{"compound": "tantalum tin selenide TaSnSe4", "system": "sheet", "method": "GGA-PBEsol", "work function [eV]": 5.30}
{"compound": "calcium beryllium germanide CaBe2Ge2", "space_group": "P4/nmm", "system": "(100) facet, film 5.9 angstroms in thickness", "method": "rSCAN", "work function [eV]": 4.30}
{"compound": "ordered GaAs0.25Sb0.75", "space_group": "Cm", "system": "(010) facet, film 6.4 angstroms in thickness", "method": "GGA-PBEsol", "remark": "doubtful", "work function [eV]": 4.73}
{"compound": "intermetallic Fe3Sn", "system": "(0001) film, ca. 8 Å thick, outermost tin exchanged for germanium", "method": "PW91", "work function [eV]": 4.59}
{"compound": "tungsten molybdenum silicide W2MoSi6", "space_group": "C222", "system": "(001) facet, film 19.9 angstroms in thickness", "method": "GGA-PBE", "work function [eV]": 4.25}
{"compound": "thorium copper germanide ThCu2Ge2", "system": "(100) film, film thickness ~8 Å, plane indexed on the ordered lattice, Ni replacing the outermost Cu atoms", "method": "GGA-PBEsol", "work function [eV]": 4.09}
{"compound": "palladium ditelluride (PdTe2)", "space_group": "Pa-3", "system": "(001) facet, film 10.2 angstroms in thickness", "method": "GGA-PBEsol", "work function [eV]": 4.62}
{"compound": "intermetallic Ta2WCo9", "space_group": "R-3m", "system": "(0001) facet, film 18.4 angstroms in thickness", "method": "GGA-PBE", "work function [eV]": 4.88}
{"compound": "nickel monoarsenide (NiAs)", "system": "(10-10) film, ≈9-Å-thick layer", "method": "GGA-PBEsol", "work function [eV]": 4.91}
{"compound": "hcp Re", "space_group": "P63/mmc", "system": "(11-20) surface, 6.9 Å film", "method": "r²SCAN", "work function [eV]": 4.72, "measured": "work function 5.08 eV (single crystal, (11-20) face, clean surface, field emission)"}
{"compound": "copper aluminum sulfide CuAl2S4", "system": "neutral Al vacancy defect (VAl) (4-fold site) in a sheet, supercell of 28 atoms", "method": "GGA-PBEsol", "remark": "doubtful", "work function [eV]": 6.31}
{"compound": "lanthanum rhodium germanide LaRhGe3", "space_group": "I4mm", "system": "(100) facet, film 4.5 angstroms in thickness", "method": "GGA-PBE", "work function [eV]": 4.21}
{"compound": "ruthenium zinc boride RuZnB4", "space_group": "Pmm2", "system": "(110) facet, film 9.8 angstroms in thickness", "method": "GGA-PBEsol", "work function [eV]": 4.22}
{"compound": "cobalt palladium silicide CoPdSi2", "space_group": "P21", "system": "(100) facet, film 9.2 angstroms in thickness", "method": "GGA-PBE", "work function [eV]": 4.61}
{"compound": "intermetallic TiPt3", "system": "(111) film, ca. 9 Å thick, outermost platinum exchanged for palladium", "method": "GGA-PBEsol", "work function [eV]": 5.10}
{"compound": "cobalt silver arsenide CoAgAs4", "space_group": "R-3m", "system": "(11-20) facet, film 4.2 angstroms in thickness", "method": "GGA-PBE", "work function [eV]": 4.76}